Crystal & Space group & System & Theory & Remark & Result \\
\hline
ZnPtSrBa & R3m & - & SevenNet-0 (machine-learned potential) & without LO-TO splitting & highest zone-center phonon 154 cm-1 \\
Sb$_{2}$Te$_{3}$ & - & two-dimensional (2D) nanosheet & r2SCAN & - & lattice constant a 4.291 Å; height between the outermost atoms 7.373 Å \\
Pt$_{7}$MnSi$_{2}$ (100) & I4/mmm & 3.9 Å slab & PBEsol & not the ground state & magnetic moment 0.5 μB/atom \\
Sr2CuGe2O7 & P-421m & (100) surface, 8.3 Å film & PBEsol & - & surface energy 1.5 J/m2 \\